Compound, Symmetry, System, Functional, Remark, Result
hydroxylated m-ZrO2(001) at a bridging OH coverage of 7.5 nm⁻², -, "Cl atom (in AlCl2; bonded to Al, and to Zr of the surface; accepting an H bond from O) of the adsorbed product of the step O-H* + AlCl3 → O-AlCl2* + HCl, surface coverage 0.93 nm⁻²", r2SCAN ΔSCF on r2SCAN+rVV10 geometries, not checked against measurements; the product may have lower forms, chemical shift ΔE_b of the chlorine 2p3/2 binding energy relative to chlorine bonded to aluminum in AlCl3 vapour -2.86 eV; initial-state component of the Cl 2p3/2 binding energy shift with respect to Cl bound to Al in gaseous AlCl3 -1.24 eV; final-state contribution to the Cl 2p3/2 core-level shift relative to Cl bonded to Al in gas-phase AlCl3 -1.62 eV
clean GaAs(110) surface, -, "etch step (*As)2(*AsCl)GaCl → the surface without it + GaCl(g) (GaCl leaving; once the site has reacted with 1 Cl2), in-plane cell area of 1.35 nm²", r2SCAN+rVV10, a structure isn't fully relaxed; it's only for a move to another site; the saddle may be that of another motion, "Ga-As distance at the transition state (a bond that the reaction breaks, shortest of 3) 3.00 Å; Ga-As distance at the transition state (a bond that the reaction breaks, longest of 3) 5.27 Å"
H/Ge(100)-(2×1) with H-Ge-Ge-H dimers, -, "etch step (*Ge)2GeI2 → the surface without it + GeI2(g) (GeI2 leaving; once the site has reacted with 1 HI), in-plane cell area of 1.28 nm²", HSE06-D3(BJ)//r2SCAN+rVV10, r2SCAN+rVV10 missed its lab check on desorption, reaction energy to separated products 2.89 eV; energy required to desorb the volatile reaction product 1.15 eV
amorphous InGaZnO4 with 6.9 OH groups per square nanometer, -, "reaction O-TiCl3* + H2O → O-TiCl2(OH)* + HCl (co-reactant's ligand exchange; following O-H* + TiCl4 → O-TiCl3* + HCl; the grafted Ti is bonded to one O and one OH of the surface), surface supercell of 1.16 nm²", HSE06-D3(BJ)//r2SCAN+rVV10, r2SCAN+rVV10 missed its lab check on barriers; one patch of a glass that a learned potential made, "forward activation energy, maximum minimum-to-transition-state rise 0.61 eV; E_a,rev (largest minimum-to-saddle rise) 0.22 eV"
amorphous In-Ga-Zn oxide (In:Ga:Zn = 2:3:1), -, "Zn atom (bonded to 4 O at 1.96 to 2.02 Å), defect-free, quenched sample 3", r2SCAN, such values missed their lab check; a learned potential made the glass, ⁶⁷Zn quadrupolar coupling constant C_Q 19.6 MHz; electric field gradient asymmetry parameter 0.85
nickel silicide (NiSi), Pnma, "randomly placed Zn atoms on Si sites, 12% of Si sites, equivalent to 6.2 per 100 total lattice sites", LDA on PBEsol geometries, "a cell changed shape, which a film might not allow", density of states at the Fermi level 0.25 states/(eV atom)
pristine (100) facet of Cu, -, "ordered monolayer of the thiol C11H25NS (R-SH → RS* + ½ H2, R = 11-aminoundecyl), 3.94 × 10¹⁴ molecules/cm², 1 per cell", BEEF-vdW on rev-vdW-DF2 geometries, not checked against measurements, work function of the bare surface 4.77 eV
bare InAs(110), -, "recoil ejection of As from the surface, kick along the outward normal to the As atom, which has 3 As-In bonds to the surface and is outermost, 1.57 nm² cell at 0 K, one trajectory after a recoil of 6.863 eV", r2SCAN molecular dynamics, -, peak pull-back force F_max(As) 3.23 eV/Å; height of the As atom above its initial position when the force peaks 1.28 Å; trajectory angle to the surface normal upon detachment of the arsenic 36 °; lateral kinetic energy of the As atom as it clears the surface 0.37 eV; E_kin of the slab at the instant the ejected As clears the surface 0.40 eV; greatest atomic displacement in the substrate at the instant the recoiling As escapes 0.82 Å
In-Ga-O in the amorphous phase (In:Ga at. ratio 1:2), -, "Ga atom (bonded to 5 O; 3.94 Å from the defect) at an O vacancy holding one H (charge +1; as H on metal; the missing O was bonded to 1 In and 2 Ga; nearest metals Ga at 1.9 Å, In at 2.2 Å, Ga at 2.3 Å, Ga at 3.1 Å and Ga at 3.7 Å)", r2SCAN, such values missed their lab check; a learned potential made the glass, ⁷¹Ga quadrupole coupling C_Q (eQV_zz/h) 16.6 MHz; electric field gradient asymmetry parameter 0.40
vacancy on the Si site near the interface of the HfO2/SiO2 layers on Si(110), -, "0.8 Å into the Si from interface 1, the upper (110) face of Si against SiO2, at a site bonded to 1 O + 3 Si", HSE06, one site in one model, "net magnetic moment (spin only) in charge state -2 0.00 μ_B; shortest distance between neighboring atoms across the vacancy, O-Si, charge state -2 1.70 Å"
tantalum carbide (TaC), Fm-3m, "free-standing 0.64 nm thick (111) film, 5 atomic layers thick, Ta-terminated top and bottom, current in the [1-21] direction at 300 K", PBEsol on rescaled r2SCAN geometries, not checked against measurements, ballistic conductance per width G/W at -0.2 eV relative to the Fermi level 9.73 G₀/nm; ballistic conductance per width G/W at -0.1 eV relative to the Fermi level 9.87 G₀/nm; ballistic conductance per width G/W at +0.1 eV relative to the Fermi level 6.47 G₀/nm; ballistic conductance per width G/W at +0.2 eV relative to the Fermi level 6.06 G₀/nm
MoCl5* → MoCl4* + Cl* on Mo(321) precovered with 7.2 CO/nm², -, A = 1.11 nm², r2SCAN+rVV10//rev-vdW-DF2, "the same calculation in rev-vdW-DF2 missed its lab check on clean surfaces' barriers; the layer rearranges into a higher form than its reference, and a lower one may exist; it may split as it lands", activation barrier relative to the adsorbed reactant 0.07 eV
4H-SiC, -, "point defect Re_Si, 4H polytype, charge +2, spin 1/2, on the quasi-cubic site of Si, about C1 symmetry, nucleus: Si with 4 C at 1.86 to 1.92 Å, 3.15 Å from the atom with the most spin, mean of 2 alike", DD-PBE0 on HSE06 geometries, -, atomic spin population (Voronoi partitioning) 0.014 electrons
β-ZrF4(100) plus one ZrF4 formula unit, -, "reaction Zr* + 4 F* + 3 H2(g) → ZrH3F(g) + 3 HF(g) at the added Zr atom (originally bonded to 6 F), cell area 1.54 nm²", rev-vdW-DF2//r2SCAN+rVV10, r2SCAN+rVV10 missed its lab check on which materials etch, overall energy of reaction per atom etched 8.34 eV
aqueous cleavage of the Si-As bond of SiH2(OH)-AsH2 (a cluster model of arsenic-doped silicon) by HF2⁻ with NH4⁺, -, "3 additional explicit water molecules, 1 M preassociated etchant, associative pathway", ωB97M-V/SMD//B3LYP-D4, this method missed its lab check, "relative electronic energy of the pre-reactive complex (separated reactants set to zero) -30.3 kJ mol⁻¹; electronic energy of the first saddle point (Si–F bond making with H transfer) relative to the separated-reactant asymptote -3.2 kJ mol⁻¹; relative electronic energy of the adduct intermediate (separated reactants set to zero) -23.5 kJ mol⁻¹; ΔE(TS2, Si–As cleavage + H transfer) vs. separated reactants -3.1 kJ mol⁻¹; ΔE_el(separated reactants → product complex) -134.1 kJ mol⁻¹"
gas-phase proton-transfer reaction ScCl2I + HI → ScClI2 + HCl, -, -, ωB97X-D3(BJ), -, length of the reacting Sc–Cl bond in the first reactant 2.26 Å; MBO of the reacting Sc–Cl bond in reactant 1 1.11; q_Hirshfeld(Sc) in the first reactant 0.62 e; internuclear distance of the reacting H–I bond in the second reactant 1.61 Å; Mayer's bond order for the reacting hydrogen-iodine bond in the second-listed reactant 0.99